| crystal | space group | functional | result |
|---|---|---|---|
| La2Mg4CoPt | Amm2 | r2SCAN | worst-axis ρ_0λ 46.4 ×10⁻¹⁶ Ω m²; degree of spin polarization of the current 31 % |
| tetragonal VPd3Au12 | P4/mmm | r2SCAN | Fermi-level DOS including spin-orbit effects 0.47 per eV per atom |